Simulation summary

tetragonal SnHfSe4 [P-4m2, tetragonal]
functional: SevenNet-0 (machine-learned potential)
volume: 24.9 Å³/atom

TaNb2W4Al [P4/mmm], +3.6% biaxial strain in the (110) plane
functional: r²SCAN
volume: 17.1 Å³/atom

Al2AsSb [P3m1], -2% biaxial strain in the (0001) plane
functional: WC
volume: 25.2 Å³/atom

trigonal AlNbC2 [P3m1, trigonal]
functional: PET-OMat-S (machine-learned potential)
remark: doubtful
volume: 12.5 Å³/atom

cubic Co7Zr4Ge6 [Im-3m, cubic], +0.5% uniaxial strain along [110]
functional: PET-OMAD-S (machine-learned potential)
volume: 13.9 Å³/atom

cubic ordered AlSb0.75P0.25 [P-43m, cubic]
functional: MACE-MPA-0 (machine-learned potential)
volume: 27.2 Å³/atom

tetragonal VGaPb2O6 [P4/mmm, tetragonal], at 8 GPa
functional: PET-MAD-S 1.6 (machine-learned potential)
volume: 11.2 Å³/atom

orthorhombic Bi2AlPbLi [Pmmm, orthorhombic], +2.4% biaxial strain in the (001) plane
functional: PBEsol
volume: 33.2 Å³/atom